TlCl (Pm-3m), on the r2SCAN+rVV10 structure
functional: r²SCAN+rVV10 with independent particles and G0W0's gap, at 589 nm
index of refraction: 2.25
birefringence Δn: 0.000
experiment: refractive index = 2.162 (extrapolated to infinite wavelength)